- Mo$_2$SSe$_2$Te in P2$_1$/m, monoclinic, +2.4% biaxial strain in the (001) plane, other dimensions held: PBE+D3(BJ) hole mass (harmonic mean over directions) 0.965 m_e, energy relative to the unstrained cell 14.48 meV/atom, mean in-plane stress, positive in tension 4.614 GPa
- SrTiO$_3$ in P4mm, tetragonal: GLLB-SC (remark: doubtful) hole mass (harmonic mean over directions) 1.312 m_e
- Ba$_2$TiSnO$_6$ in P4/mmm, tetragonal, -0.5% biaxial strain in the (001) plane: PBE (remark: doubtful) hole mass (harmonic mean over directions) 1.323 m_e
- Bi$_2$PbSnO$_6$ in Pmm2, orthorhombic: PBEsol hole mass (harmonic mean over directions) 1.038 m_e